Computed values

formula & space group & method & energy of mixing from LiCl and LiBr in the Fm-3m structure [meV/atom] \\
\hline
ordered LiBr₀.₅Cl₀.₅ & #123 & PET-OMAD-S (machine-learned potential) & 15.27 \\
ordered LiBr₀.₂₅Cl₀.₇₅ & #221 & DFT (LDA) & 14.55 \\